## the reaction MoI4* → MoI3* + I* on Si-terminated tetragonal MoSi2(112) precovered with 8.1 Cl per nm², 1.24 nm² cell
rev-vdW-DF2 results
remark: this method missed its lab check on clean surfaces' barriers; the surface itself rearranges; it may split as it lands; the layer has a lower arrangement that the search missed; the layer rearranges into a higher form than its reference, and a lower one may exist; may include a further rebuilding of the surface; no saddle, and the path may rise further
ΔE_max of the proposed path vs. adsorbed reactant: 1.82 eV

## the reaction MoO2F2* → MoO2F* + F* on Mo(110) precovered with 10.7 Si per nm², 1.12 nm² cell
optB88-vdW//rev-vdW-DF2 results
remark: the same calculation in rev-vdW-DF2 missed its lab check on clean surfaces' barriers; the surface itself rearranges; an adsorbed state may be short-lived; no saddle, as the path falls straight to the products
ΔE_max of the proposed path vs. adsorbed reactant: 0.09 eV

## reaction AlH(hfac)* → Al(hfac)* + H* on Ir(111), hfac: hexafluoroacetylacetonate
rev-vdW-DF2 results
remark: this method missed its lab check; a bond is so stretched that an adsorbate may be little more than its pieces; no saddle was found on the path
ΔE_max of the proposed path vs. adsorbed reactant: 0.11 eV

## elementary step TaCl₅* → TaCl₄* + Cl* on the Al-terminated (110) surface of Al₃Ta at a preadsorbed Al coverage of 17.2 nm⁻², 1.4 nm² cell
RPBE//rev-vdW-DF2 results
remark: an adsorbed state may be short-lived; no saddle was found on the path; the reactant is unbound in this method, so this means little
ΔE_max of the proposed path vs. adsorbed reactant: 0.40 eV

## reaction Al(N(CH3)2)2(CH3)* → Al(N(CH3)2)2* + CH3* on Al-terminated D023-ZrAl3(110)
r2SCAN+rVV10//rev-vdW-DF2 results
remark: the same calculation in rev-vdW-DF2 missed its lab check; no saddle was found on the path
ΔE_max of the proposed path vs. adsorbed reactant: 0.52 eV
top of the proposed energy profile, with the gas-phase reactant as the zero of energy: -2.49 eV

## the reaction O3* → O2* + O* on Ru(10-15) precovered with 1.2 dmpd per nm², 1.69 nm² cell, dmpd: 2,4-dimethylpentadienyl
RPBE//rev-vdW-DF2 results
remark: an adsorbed state may be short-lived; it may split as it lands; no saddle was found on the path
ΔE_max of the proposed path vs. adsorbed reactant: 0.00 eV
energy at the proposed path's maximum minus that of the non-interacting adsorbed products: 3.32 eV

## rearrangement of Hf(NH₂)F₂* into Hf(HF)(NH)F* on the Hf/N termination of HfN(100)
r2SCAN+rVV10//rev-vdW-DF2 results
remark: the same calculation in rev-vdW-DF2 missed its lab check; no saddle, and the path may rise further
ΔE_max of the proposed path vs. adsorbed reactant: 2.88 eV

## Ni(CO)₄* ⟶ Ni(CO)₃* + CO* on Al/Ni-terminated NiAl(110) with a CH₃CH(CH₂)CH₃ areal density of 2.1 per nm², 0.94 nm² cell
RPBE//rev-vdW-DF2 results
remark: an adsorbed state may be short-lived; no saddle, as the path falls straight to the products; the reactant is unbound in this method, so this means little; the top lies below the separated reactants or products
ΔE_max of the proposed path vs. adsorbed reactant: -0.23 eV

## Rh(acac)(CO)₂* → Rh(CO)₂* + acac* on Rh(211) with 11.2 B per nm² preadsorbed, 1.78 nm² cell, acac: acetylacetonate
rev-vdW-DF2 results
remark: this method missed its lab check on clean surfaces' barriers; the surface itself rearranges; no saddle, and the path may rise further
ΔE_max of the proposed path vs. adsorbed reactant: 0.81 eV

## AlCl₃(ads) → AlCl₂(ads) + Cl(ads) on Al-terminated Al₃Ti(110), CH₃CH(CH₃)O-precovered at 3.6 nm⁻², 1.4 nm² cell
r2SCAN+rVV10//rev-vdW-DF2 results
remark: the same calculation in rev-vdW-DF2 missed its lab check on clean surfaces' barriers; the layer rearranges into a higher form than its reference, and a lower one may exist; an adsorbed state may be short-lived; no saddle was found on the path
ΔE_max of the proposed path vs. adsorbed reactant: 0.20 eV

## the reaction SiH2Cl2* → SiHCl2* + H* on Si-terminated NbSi2(10-12) precovered with 9.1 Cl per nm², 1.53 nm² cell
RPBE//rev-vdW-DF2 results
remark: the surface itself rearranges; the layer rearranges into a lower form than its reference; an adsorbed state may be short-lived; it may split as it lands; the layer has a lower arrangement that the search missed; counts from the reactant's rearranged layer; the top may be too high, as its layer is in a higher form than the reactant's; the search may have missed a lower arrangement of the layer; may include a further rebuilding of the surface; the barrier may be far too high, as the top wasn't joined to the reactant; no saddle, as the path falls straight to the products; the reactant is unbound in this method, so this means little
ΔE_max of the proposed path vs. adsorbed reactant: 2.26 eV

## cleavage of fluorine from surface-bound PF₃, with PF₂ and F both staying adsorbed, on Ni₂Al₃(101̄1) terminated by aluminum
RPBE//rev-vdW-DF2 results
remark: an adsorbate has partly split; no saddle, as the path falls straight to the products; further bonds break past the saddle; the top lies below the separated reactants or products
ΔE_max of the proposed path vs. adsorbed reactant: -0.06 eV